PBE0-D3(BJ) run on gas-phase reaction GaH2(NEtMe) → GaH3 + MeN=CHMe (remark: not checked against measurements) finished: enthalpy change of the reaction at 298 K = 132.6 kJ/mol, ΔS_rxn at 298 K and 1 bar = 148 J/(mol K)
PBE0-D3(BJ) run on gas-phase reaction Sn(iPr)(NMe2)3 + NH3 → Sn(NH2)(NMe2)3 + C3H8 (remark: not checked against measurements) finished: enthalpy change of the reaction at 298 K = -18.5 kJ/mol, ΔS_rxn at 298 K and 1 bar = 25 J/(mol K)
ωB97M-V//PBE0-D3(BJ) run on the gas-phase reaction GaH2(vinyl) → GaH + C2H4 (remark: not checked against measurements) finished: enthalpy change of the reaction at 298 K = 55.4 kJ/mol, Gibbs free energy of reaction at 298 K and 1 bar = 19 kJ/mol, Gibbs free energy of reaction at 500 K and 1 bar = -5 kJ/mol, Gibbs free energy of reaction at 700 K and 1 bar = -28 kJ/mol
CCSD(T)//ωB97X-D3(BJ) run on reaction of MoCl4 with SiH2Cl2 to form Mo(SiHCl2)Cl3 and HCl in the gas phase (remark: not checked against measurements) finished: ΔH of reaction at 298 K = 68.3 kJ/mol
ωB97M-V//PBE0-D3(BJ) run on gas-phase reaction SiHMe3 + H2O → SiHMe2(OH) + CH4 finished: enthalpy change of the reaction at 298 K = -98.9 kJ/mol, Gibbs free energy of reaction at 298 K and 1 bar = -101 kJ/mol, Gibbs free energy of reaction at 500 K and 1 bar = -101 kJ/mol, Gibbs free energy of reaction at 700 K and 1 bar = -102 kJ/mol
RPBE//PBE0-D3(BJ) run on gas-phase reaction SiBrI3 → SiBrI + I2 (remark: not checked against measurements) finished: molar reaction enthalpy at 298 K = 222.4 kJ/mol
r2SCAN+rVV10//PBE0-D3(BJ) run on gas-phase reaction Ir(EtCp)(cod) → Ir(EtCp) + cod, cod: 1,5-cyclooctadiene (remark: not checked against measurements) finished: molar reaction enthalpy at 298 K = 497.5 kJ/mol
PBE0-D3(BJ) run on gas-phase reaction Zn(NEtMe)2 + H2O → Zn(NEtMe)(OH) + HNEtMe (remark: not checked against measurements) finished: enthalpy change of the reaction at 298 K = -19.8 kJ/mol, ΔS_rxn at 298 K and 1 bar = 39 J/(mol K)